DFT-LDA run on AsSeCl, atomically thin sheet finished: electron affinity = 4.88 eV
r2SCAN meta-GGA run on Pt2Ni12Ge7 (P-6), Ga_Ge (site 1 of 3), 1 out of 14 finished: density of states within about 0.4 eV of the Fermi level = 0.498 states/eV per atom
HSE06 hybrid DFT run on NbPd2 (Immm), (010) slab, 7.8 Å thick (remark: doubtful: it includes the strain energy of another functional's geometry) finished: surface energy = 2.41 J/m²
GGA-PBEsol run on Ca2GeS4 (Fddd), (001) surface, 3.8 Å film finished: surface energy = 0.43 J/m²
B3LYP run on pyrite-type tin dioxide (Pa-3), Mn_Sn, 1 out of 16 finished: computed widest gap near the Fermi level = 2.811 eV, computed gap between filled and empty levels = 2.811 eV, net spin moment of the cell = 3 μB, largest spin moment on one atom = 2.853 μB [observed: undoped SnO2 (rutile, P42/mnm): band gap = 3.62 eV (298 K)]
DFT-LDA run on Hf5S6Te4 (P3m1), Se_S (site 2 of 6), 1 out of 18 (remark: doubtful: the average over energy may be far from the value at the Fermi level itself, and can even change the other way) finished: density of states within about 0.4 eV of the Fermi level = 0.274 states/eV per atom
r²SCAN+D3(BJ) run on MgY2HfO6 (R3), neutral Mg vacancy, 40-atom cell (remark: doubtful: the cell isn't fully relaxed) finished: net spin moment of the cell = 2 μB, largest spin moment on one atom = 0.548 μB
r²SCAN+rVV10 run on orthorhombic potassium cyanide (Pmmn), (001) slab, 5.3 Å thick (remark: doubtful: it includes the strain energy of another functional's geometry) finished: surface energy = 0.34 J/m²
r2SCAN meta-GGA run on La4YSn3 (I4/mcm), (101) slab, 8.3 Å thick finished: surface energy = 0.89 J/m²
GGA-PBEsol run on TiNbWN3 (P3m1), Ti_W×, 24-atom supercell, referenced to the pure elements finished: defect formation energy = -2.85 eV
HSE06 hybrid DFT run on RuSn2 (I4/mcm), (100) surface, 15.9 Å film finished: work function = 4.32 eV
GGA-PBEsol run on La2Ni2Ga (C2/c), Zn_Ga, 1 out of 6 finished: density of states within about 0.4 eV of the Fermi level = 0.749 states/eV per atom
GGA-PBEsol run on PtCu4Ga (P-3m1), (11-20) slab, 8.3 Å thick finished: surface energy = 1.43 J/m²
DFT-LDA run on lithium chromate (R-3), N_O (site 3 of 4), 1 out of 24 finished: net spin moment of the cell = 1 μB, largest spin moment on one atom = 0.612 μB
PBEsol+SOC run on TiNbMnRu (P4mm), (110) surface, 6.4 Å film (remark: doubtful: it includes the strain energy of another functional's geometry) finished: surface energy = 2.97 J/m²
HSE06 hybrid DFT run on Rb2As2SSe3 (P1), Pb substituting for As (site 1 of 2), 1 in 8 finished: lattice constant a = 6.843 Å, lattice constant b = 6.945 Å, lattice constant c = 7.008 Å, mean distance from the doped site to its 4 nearest neighbours = 2.892 Å, change in volume per atom = 3.164 %
rVV10 run on TiSn3S2Se6 (Cm), sheet, 1 layer finished: work function = 6.03 eV
r²SCAN+SOC run on Sn3Si7 (Imm2), V_Sn× (site 2 of 3), supercell of 30 atoms, under tin-rich conditions (remark: doubtful: it includes the strain energy of another functional's geometry) finished: defect formation energy = 1.17 eV
r²SCAN+SOC run on Ca2PtZn3Ga4 (P-4m2), Pt_Ga× (site 2 of 3), 30-atom supercell, referenced to the pure elements (remark: doubtful: it includes the strain energy of another functional's geometry) finished: defect formation energy = -0.96 eV
rMGGAC run on NbSiSe (P4/nmm) finished: density of states within about 0.4 eV of the Fermi level = 0.381 states/eV per atom
vdW-DF run on La5Cu4Zn (P4/mmm) (remark: doubtful: it includes the strain energy of another functional's geometry) finished: energy of formation = -0.20 eV per atom
HSE06 hybrid DFT run on V3Mo4 (R-3), W_Mo (next to 2 Mo and 6 V), 1 out of 16 finished: substitution energy = 0.07 eV
HSE06 hybrid DFT run on gallium niobate (P2/c), (001) slab, 7.4 Å thick finished: computed band gap = 4.27 eV
SG4 run on moncheite (platinum ditelluride), Fe_Pt, 1 out of 9 (remark: doubtful: it relaxed to a cell whose proportions differ from the given one's by over 8%) finished: density of states within about 0.4 eV of the Fermi level = 0.376 states/eV per atom
HSE06 hybrid DFT run on nickel pyrovanadate (C2/c) (remark: not the ground state) finished: hole mass (harmonic mean over directions) = 2.211 m_e, largest spin moment on one atom = 1.732 μB
r2SCAN meta-GGA run on In4AlAs3Sb2 (R3m) finished: energy of formation = -0.31 eV per atom
GGA-PBEsol run on Mg3Y3Pd2Au (P-62m), (10-10) slab, 12.9 Å thick finished: density of states within about 0.2 eV of the Fermi level = 0.883 states/eV per atom
r2SCAN meta-GGA run on CrRu3 (P63/mmc) finished: density of states within about 0.4 eV of the Fermi level = 1.002 states/eV per atom
GGA-PBEsol run on InAl3N2As2 (P3m1), (11-20) surface, 3.6 Å film finished: ionization potential = 5.57 eV
r2SCAN meta-GGA run on Mg4Sc5Au (P4/mmm), Mn_Mg (8-fold site), 1 out of 16 finished: substitution energy = 0.60 eV
HSE06+D3(BJ) run on LaSAt (R-3m), La_i×, 24-atom supercell, referenced to the pure elements (remark: doubtful: it includes the strain energy of another functional's geometry) finished: defect formation energy = 0.97 eV
HSE06+D3(BJ) run on MgSb4Te7 (P-3m1), Sn substituting for Sb (site 2 of 2), 1 in 12 finished: computed gap between filled and empty levels = 0.000 eV